Simulation summary

| Crystal | Space group | Theory | Remark | Result |
|---|---|---|---|---|
| Zn<sub>4</sub>MnTe<sub>5</sub> (zinc manganese telluride) | P3m1 | r2SCAN+rVV10 shifted to the HSE06 gap | - | computed onset energy in excess of the band gap E<sub>g</sub> 0.23 eV; energy at which direct absorption first reaches 10 per micrometre 3.14 eV; 589 nm absorption coefficient due to k-conserving transitions 0.00 per μm; maximum theoretical PV efficiency for a 0.5-micrometer-thick absorber (direct absorption only) 11.6 % |
| CsLiCoSe<sub>2</sub> (cesium lithium cobalt selenide) | I-4m2 | r2SCAN+rVV10 | - | mean atomic volume 24.8 Å³ per atom |
| Mg<sub>2</sub>MnSbO<sub>6</sub> | P1 | r2SCAN+U | - | bulk modulus 168 GPa |
| K<sub>6</sub>O(SO<sub>4</sub>)<sub>2</sub> | Fm-3m | r2SCAN | - | shortest S–O bond length 1.49 Å; shortest K–O bond length 2.56 Å |
| Ba<sub>2</sub>PdGe<sub>3</sub> (barium palladium germanide) | Fmmm | r2SCAN | - | mean atomic volume 27.2 Å³ per atom |
| Sr5Sb2OS | P4/mmm | r2SCAN+rVV10 | - | CBM effective mass 0.29 m0 |
| ScZrCoRu | P4mm | r2SCAN | - | magnetic moment at the Sc site -0.18 μ_B; magnetic moment at the Zr site -0.18 μ_B; magnetic moment at the Co site 1.28 μ_B |
| Fe<sub>4</sub>Co<sub>2</sub>GeSi | P-4m2 | r2SCAN | - | bare conduction-electron plasma energy E<sub>p</sub> 5.52 eV; lowest-energy plasmon 21.48 eV; −ε′/ε″ (633 nm) 0.10; solar absorptance of an opaque sample 41 %; light transmittance τ<sub>v</sub> of a 10 nm layer 17 %; bandwidth of hyperbolic dispersion 0.00 eV |
| C<sub>38</sub>H<sub>12</sub>F<sub>10</sub>N<sub>4</sub> | P-1 | r2SCAN+rVV10 | - | average Bader charge of C 0.29 e; average Bader charge of H 0.07 e; average Bader charge of N -1.29 e; average Bader charge of F -0.67 e |
| In₂UCl₄F₂ | C2/m | r2SCAN+rVV10 | - | magnetisation μ<sub>0M</sub> 0.10 T |
| TaPt6Ag | P4/mmm | r2SCAN | - | D(E<sub>F</sub>) 0.74 per eV per atom |
| AgPtPuO6 | P-31c | r2SCAN | - | maximum integrated spin magnetization within an atomic sphere 1.49 μ_B |
| Sc8P4S3 | C2/m | r2SCAN | - | elastic stiffness constant C<sub>46</sub> 0.8 GPa |
| Cs<sub>3</sub>LiCo<sub>2</sub>Br<sub>8</sub> (cesium lithium cobalt bromide) | P-3m1 | HSE06 | - | computed E<sub>g</sub> (direct) 4.10 eV |
| Ba<sub>2</sub>SeO<sub>5</sub> | I4mm | r2SCAN | - | slope of E<sub>g</sub> versus pressure 7.4 meV/GPa; computed volumetric deformation potential of the energy gap -0.42 eV; computed V(∂E<sub>g</sub>^dir/∂V) -0.42 eV; bulk modulus 57.2 GPa |
| Li2CeAcTe4 | P2/m | r2SCAN+rVV10 | - | electron effective mass at 14° from [10−1] 5.5 m0; electron mass parallel to the b-axis 5.8 m0; electron effective mass at 11° from [101] 9.7 m0 |
| Li<sub>9</sub>Ge<sub>4</sub> (lithium germanide) | Cmcm | r2SCAN | - | elastic stiffness constant C<sub>11</sub> 81.1 GPa; elastic stiffness constant C<sub>12</sub> 28.8 GPa; elastic stiffness constant C<sub>13</sub> -4.6 GPa; elastic stiffness constant C<sub>22</sub> 81.3 GPa; elastic stiffness constant C<sub>23</sub> -4.6 GPa; elastic stiffness constant C<sub>33</sub> 122 GPa |
| Cr2FeIr3 | Cmmm | r2SCAN | - | shortest Fe–Ir bond length 2.63 Å; shortest Cr–Ir bond length 2.65 Å |
| intermetallic Hf<sub>2</sub>Ni<sub>2</sub>Ga | Cmmm | r2SCAN | - | Hf-site V<sub>zz</sub> -7.77 ×10²¹ V/m²; EFG asymmetry parameter η at the Hf site 0.33; modulus of the hafnium nuclear quadrupole coupling e²Qq/h 633 MHz; Hf NQR frequency ν<sub>NQR</sub> (highest line) 134 MHz; Ni-site V<sub>zz</sub> 7.08 ×10²¹ V/m²; EFG asymmetry parameter η at the Ni site 0.10 |
| La<sub>2</sub>ScHfP<sub>4</sub> (lanthanum scandium hafnium phosphide) | P2/m | r2SCAN | - | mean Bader atomic volume of lanthanum 21.4 Å^3; mean Bader atomic volume of scandium 11.1 Å^3; mean Bader atomic volume of hafnium 14.1 Å^3; mean Bader atomic volume of phosphorus 28.0 Å^3 |
| intermetallic CaNiPd<sub>2</sub>Ga<sub>4</sub> | R-3m | r2SCAN | - | number of 3d electrons per nickel atom in filled states 8.9; Ni 3d-band center vs. E<sub>F</sub> (occupied states) -2.01 eV; number of 4d electrons per palladium atom in filled states 9.3; Pd 4d-band center vs. E<sub>F</sub> (occupied states) -3.77 eV; number of 4s electrons per gallium atom in filled states 1.2; Ga 4s-band center vs. E<sub>F</sub> (occupied states) -6.71 eV |
| CoTeBr | R3m | r2SCAN+rVV10 | - | energy separation ΔE to the next valence band 0.08 eV |
| ScZr<sub>3</sub>C<sub>2</sub>Te<sub>2</sub> | P3m1 | r2SCAN | metallic, and in good metals electrons carry most of the heat | B/G 1.45; longitudinal sound velocity 6.11 km s⁻¹; sound velocity v<sub>T</sub> (shear mode) 3.66 km s⁻¹; mean acoustic wave velocity 4.05 km s⁻¹; T<sub>Debye</sub> 459 K; glass limit of κ<sub>lat</sub> 1.1 W/mK |
| intermetallic Ca<sub>3</sub>Ni<sub>2</sub>Ga<sub>4</sub> | C2/m | r2SCAN | - | D(E<sub>F</sub>) 0.55 per eV per atom |